r2SCAN meta-GGA predicts that Au2GeBi [R3m] has a L* of 89, an a* value of -1, a yellowness (b*) of 1 and a chroma in the CIE L*a*b* colour space of 1.
r2SCAN meta-GGA gives Ca2CuAu4Al3 [P-4m2] a L* of 89, an a* value of -3, a yellowness (b*) of 8 and a chroma in the CIE L*a*b* colour space of 9.
r2SCAN meta-GGA gives ScTi2Ni9 [P4/mmm] a L* of 85, an a* value of 2, a yellowness (b*) of 0.00 and a chroma in the CIE L*a*b* colour space of 2.
r2SCAN meta-GGA predicts that Ta5Nb6Au [Immm] has a L* of 82, an a* value of 0.00, a yellowness (b*) of 8 and a chroma in the CIE L*a*b* colour space of 8.
r2SCAN meta-GGA predicts that CaYPd2In4 [Amm2] has a L* of 78, an a* value of 1, a yellowness (b*) of 0.00 and a chroma in the CIE L*a*b* colour space of 1.
r2SCAN meta-GGA predicts that Y2InSi [P2_1/m] has a L* of 71, an a* value of -2, a yellowness (b*) of 0.00 and a chroma in the CIE L*a*b* colour space of 2.
r2SCAN meta-GGA predicts that TiTaWRh [P4mm] has a L* of 83, an a* value of 1, a yellowness (b*) of 5 and a chroma in the CIE L*a*b* colour space of 6.
r2SCAN+rVV10 predicts that ZrNbSe4 [C2/m] has a L* of 65, an a* value of 1, a yellowness (b*) of 14 and a chroma in the CIE L*a*b* colour space of 14.
r2SCAN meta-GGA predicts that BaAg2AuIn [Imm2] has a L* of 84, an a* value of 3, a yellowness (b*) of 7 and a chroma in the CIE L*a*b* colour space of 8.
r2SCAN meta-GGA predicts that CaNi2Al [Pmmn] has a L* of 78, an a* value of 3, a yellowness (b*) of 1 and a chroma in the CIE L*a*b* colour space of 3.
r2SCAN+rVV10 predicts that Ca3Bi5 [I-4m2] has a L* of 86, an a* value of 0.00, a yellowness (b*) of 3 and a chroma in the CIE L*a*b* colour space of 3.
r2SCAN meta-GGA gives MgZr5Ru4 [P4/mmm] a L* of 77, an a* value of 1, a yellowness (b*) of 4 and a chroma in the CIE L*a*b* colour space of 5.
r2SCAN meta-GGA predicts that Zr3RhSe [Cmcm] has a L* of 76, an a* value of 0.00, a yellowness (b*) of 7 and a chroma in the CIE L*a*b* colour space of 7.
r2SCAN meta-GGA predicts that Ba2Au7Ga [P-4m2] has a L* of 80, an a* value of 0.00, a yellowness (b*) of 8 and a chroma in the CIE L*a*b* colour space of 8.
r2SCAN meta-GGA predicts that CaAu2Zn3 [C2/m] has a L* of 88, an a* value of 3, a yellowness (b*) of 3 and a chroma in the CIE L*a*b* colour space of 4.
r2SCAN meta-GGA predicts that SrCu2As2 [P4/nmm] has a L* of 61, an a* value of 5, a yellowness (b*) of -11 and a chroma in the CIE L*a*b* colour space of 12.
r2SCAN meta-GGA gives Mg2AgGa5 [I4/mmm] a L* of 94, an a* value of 0.00, a yellowness (b*) of 1 and a chroma in the CIE L*a*b* colour space of 1.
r2SCAN meta-GGA predicts that molybdenum iron boride (Mo2FeB2) [Immm] has a L* of 80, an a* value of 1, a yellowness (b*) of 5 and a chroma in the CIE L*a*b* colour space of 5.
r2SCAN meta-GGA predicts that Mg3Ir3Ga2B [P-62m] has a L* of 74, an a* value of -3, a yellowness (b*) of -2 and a chroma in the CIE L*a*b* colour space of 4.
r2SCAN meta-GGA predicts that NbVCo2 [P4/mmm] has a L* of 78, an a* value of -1, a yellowness (b*) of -2 and a chroma in the CIE L*a*b* colour space of 2.
r2SCAN+rVV10 gives Sr2CaAgN [P4/mmm] a L* of 55, an a* value of -1, a yellowness (b*) of -14 and a chroma in the CIE L*a*b* colour space of 14.
r2SCAN meta-GGA predicts that Y2Al3Si4 [Cmce] has a L* of 84, an a* value of 0.00, a yellowness (b*) of 2 and a chroma in the CIE L*a*b* colour space of 2.
r2SCAN meta-GGA predicts that ZrTiN [C2/m] has a L* of 75, an a* value of 0.00, a yellowness (b*) of 4 and a chroma in the CIE L*a*b* colour space of 4.
r2SCAN+rVV10 predicts that C16H6CuN8 [P-1] has a L* of 37, an a* value of 4, a yellowness (b*) of 4 and a chroma in the CIE L*a*b* colour space of 5.
r2SCAN meta-GGA gives Sr3Cu2P4 [C2/m] a L* of 67, an a* value of 1, a yellowness (b*) of -3 and a chroma in the CIE L*a*b* colour space of 3.
r2SCAN meta-GGA gives Cr2As [P-62m] a L* of 72, an a* value of -1, a yellowness (b*) of 1 and a chroma in the CIE L*a*b* colour space of 1.
r2SCAN meta-GGA gives CaPd4Bi [F-43m] a L* of 81, an a* value of 5, a yellowness (b*) of 8 and a chroma in the CIE L*a*b* colour space of 9.
r2SCAN meta-GGA predicts that CaPdPtGa2 [I-4m2] has a L* of 85, an a* value of -2, a yellowness (b*) of 11 and a chroma in the CIE L*a*b* colour space of 11.
r2SCAN meta-GGA gives Tm2Ni12P7 [P-6] a L* of 73, an a* value of 1, a yellowness (b*) of 6 and a chroma in the CIE L*a*b* colour space of 6.
r2SCAN meta-GGA gives ordered Hf0.5Ti0.5Mn [Fm-3m] a L* of 67, an a* value of -1, a yellowness (b*) of -3 and a chroma in the CIE L*a*b* colour space of 4.
r2SCAN meta-GGA gives Au6Zn8Ga [R-3] a L* of 84, an a* value of 2, a yellowness (b*) of 1 and a chroma in the CIE L*a*b* colour space of 3.
r2SCAN meta-GGA gives Ag5Ga4 [I4/mmm] a L* of 93, an a* value of 0.00, a yellowness (b*) of 0.00 and a chroma in the CIE L*a*b* colour space of 0.00.